Q: What does HSE06+D3(BJ) give for triclinic C17H15NO4 (P1)?
A: The computed direct gap Eg,dir is 3.541 eV and the hole effective mass (harmonic mean over directions) is 3.704 mₑ.

Task: estimate the rSCAN result for C30H10F6N2O4S2 (P21/c).
Answer: computed direct gap Eg,dir 0.879 eV

Task: estimate the DFT-HSE06 result for orthorhombic Ga2BPAs2 (Imm2) (+1% biaxial strain in the (001) plane).
Answer: computed direct gap Eg,dir 1.385 eV, hole effective mass (harmonic mean over directions) 0.203 mₑ, strain energy 1.943 meV/atom and mean in-plane stress σ∥ (positive = tensile) 1.699 GPa

Q: What does M11 give for Ba2Ge2AsP3 (C2) (+1.6% uniaxial strain along [001], other dimensions held)?
A: The computed direct gap Eg,dir is 5.121 eV.

Task: estimate the GW (G0W0@PBEsol) result for monoclinic Pb2GeF8 (C2/m).
Answer: computed direct gap Eg,dir 7.451 eV

Task: estimate the HSEsol result for half-Heusler TiNiGe (F-43m).
Answer: computed direct gap Eg,dir 1.851 eV, hole effective mass (harmonic mean over directions) 0.730 mₑ, GH 99.68 GPa, aggregate Young's modulus Y (VRH) 251.4 GPa, C11 287.0 GPa and C12 119.3 GPa

Q: What does M06-2X give for trigonal Cd6STe5 (P3m1)?
A: The computed direct gap Eg,dir is 3.463 eV and the median of the energy distribution of optical transitions is 7.585 eV.

Task: estimate the vdW-DF3-opt1 result for orthorhombic MgIn2ZrN4 (Pmm2).
Answer: computed direct gap Eg,dir 0.631 eV

Q: What does DFT (LDA) give for monoclinic Li2HgSnS2Te2 (C2) (+5.4% shear strain between [010] and [001])?
A: The computed direct gap Eg,dir is 0.933 eV.

Task: estimate the HISS result for C4H4N8O2 (P21/c) (+2.4% uniaxial strain along [001]).
Answer: computed direct gap Eg,dir 4.163 eV and hole effective mass (harmonic mean over directions) 3.940 mₑ

Task: estimate the PBE0@PBE result for monoclinic KH2PO3Se (Cm).
Answer: computed direct gap Eg,dir 5.990 eV

Task: estimate the HSE06+D3 result for C6H8N8O8 (C2/m) (at 1.5 GPa).
Answer: computed direct gap Eg,dir 2.029 eV and hole effective mass (harmonic mean over directions) 1.159 mₑ

Q: What does DFT-PBEsol give for orthorhombic CaZn2O3 (Immm) (at 10 GPa)?
A: The computed direct gap Eg,dir is 2.105 eV.

Task: estimate the LAK result for Cs4Ca2Cl4IBr3 (Amm2) (+1% uniaxial strain along [010]).
Answer: computed direct gap Eg,dir 4.771 eV

Task: estimate the PBE0 result for orthorhombic Ag2In4BiSbSe4 (C222).
Answer: computed direct gap Eg,dir 0.502 eV

Task: estimate the GW (G0W0@r²SCAN) result for MgZnCo4S8 (F-43m) (-3% biaxial strain in the (111) plane, other dimensions held).
Answer: computed direct gap Eg,dir 1.452 eV

Q: What does DFT-HSE06 give for orthorhombic Cs2SeS2 (Cmc2_1) (-3% uniaxial strain along [001], other dimensions held)?
A: The computed direct gap Eg,dir is 2.243 eV and the hole effective mass (harmonic mean over directions) is 3.661 mₑ.

Task: estimate the MS2 result for cubic BaGeBr6 (Fm-3m).
Answer: computed direct gap Eg,dir 1.183 eV

Task: estimate the HSE06+D3(BJ) result for monoclinic HfZrS3Se (Cm).
Answer: computed direct gap Eg,dir 1.574 eV

Q: What does DFT (LDA) give for C8H16N2O8S2 (P-1) (at 1.5 GPa)?
A: The computed direct gap Eg,dir is 2.900 eV.

Q: What does rev-vdW-DF2 give for monoclinic Pt5PdS12 (C2/m) (+1.6% uniaxial strain along [100])?
A: The computed direct gap Eg,dir is 0.596 eV.

Task: estimate the DFT-HSE06 result for trigonal UBi2O6 (P-3m1) (+1% biaxial strain in the (0001) plane).
Answer: computed direct gap Eg,dir 3.170 eV and hole effective mass (harmonic mean over directions) 1.442 mₑ

Task: estimate the DFT-PBEsol result for monoclinic BaScAgSe3 (P2_1/m) (-1.6% biaxial strain in the (001) plane).
Answer: computed direct gap Eg,dir 0.573 eV

Q: What does DFT-HSE06 give for tetragonal Pb2GeO4 (I4/mmm)?
A: The computed direct gap Eg,dir is 3.423 eV and the median of the energy distribution of optical transitions is 7.470 eV.